Within RPBE//r²SCAN+rVV10, the reaction (O)2Al(OiPr)* + H2O → (O)2Al(OH)* + iPrOH (co-reactant's ligand exchange; following O-H* + AlMe2(OiPr) → O-AlMe(OiPr)* + CH4 and then O-H* + O-AlMe(OiPr)* → (O)2Al(OiPr)* + CH4; the grafted Al is bonded to two O and one OH of the surface) on hydroxylated α-Al2O3(0001) with 15.3 bridging OH/nm² (lateral cell area of 1.37 nm²) (remark: not checked against measurements) is found to have an adsorption energy before reaction (negative if bound) of -0.27 eV, a reaction energy (from the separated reactants to the separated products) of -0.17 eV, a reaction energy (from the separated reactants to the adsorbed products, before desorption) of 0.51 eV and a desorption energy of the gaseous product of -0.68 eV.